Simulation summary

Q: What does r2SCAN+rVV10 give for a neutral missing Al atom (site 1 of 5) in Al5Ga2P4As3 (R3m) (42-atom simulation cell) (remark: doubtful: the moment doesn't fit the electron count, so bands are partly filled on this k-mesh)?
A: The net spin magnetic moment per cell is 2.78 μB and the largest on-site spin moment is 0.403 μB.

Task: estimate the PBEsol result for the (100) surface plane of Al3Pt2Sr2 (C2/m) (slab thickness = 14.6 Å).
Answer: vacuum work function 3.07 eV

Q: What does HSE06 give for a neutral Co-on-Cu antisite (next to 10 Co and 2 Cu) in Co5NiCu2 (Pmm2) (32-atom cell) (remark: doubtful: the cells may be in different spin or electronic states, so their differences needn't come from the stated change)?
A: The mean density of states in a window of roughly ±0.4 eV centred on E_F is 0.303 states/eV per atom, the spin polarisation in the vicinity of the Fermi level is -25.36 %, the net spin magnetic moment per cell is 43.36 μB and the largest on-site spin moment is 2.113 μB.

Task: estimate the PBEsol result for the (10-10) surface plane of PtY3Mg3Si2 (P-62m) (slab thickness = 12.4 Å).
Answer: surface formation energy 1.41 J/m²